DFT results

We ran r2SCAN+rVV10 with HSE06 band edges on a film of InGaAs2(112) [zincblende (110)] on RbDyO2(0001) (remark: 4f levels left out) and found that its valence band lineup (InGaAs2 measured from RbDyO2) is -0.271 eV and its conduction band lineup (InGaAs2 measured from RbDyO2) is -4.75 eV.